Within HSE06+D3, GeSn2S4Se2 (space group C2/m, No. 12) is found to have a cell volume per atom of 23 Å³/atom.